Crystal, Space group, System, Functional, Result
ZrBeSi, P-6m2, -, r²SCAN, phonon-limited resistivity at 300 K along the best direction in r2SCAN 12.93 μΩ cm; ratio of the highest to the lowest resistivity by direction in r2SCAN 1.13; phonon-limited resistivity at 77 K by Ziman's formula in r2SCAN 1.16 μΩ cm; rise of the phonon-limited resistivity with temperature at 300 K in r2SCAN 0.44 % per K; Drude lifetime of the electrons at 300 K in r2SCAN 63.9 fs; plasma energy in r2SCAN 2.34 eV
AgWO3(OH)·H2O, P21, "gap: HSE06, wavelength: 589, thickness: 500", "r²SCAN+rVV10 with independent particles and HSE06's gap, at long wavelengths", long-wave refractive index by independent particles 2.07; long-wave birefringence by independent particles 0.096
As2Te2Se, R-3m, -, vdW-DF-cx, formation energy -0.07 eV/atom
GaAl(PO4)2, C2, -, evGW0, calculated band gap 9.36 eV
GeBrF3, I4mm, -, rev-vdW-DF2, formation energy -1.86 eV/atom
Cs2Zr2O5, C2/m, -, r²SCAN+rVV10, formation energy -3.03 eV/atom
SrPd3H2, R-3m, -, r²SCAN, resistivity at 300 K 18.2 μΩ cm
HgF, I4/mmm, -, r²SCAN, magnetic moment 0.00 μB/atom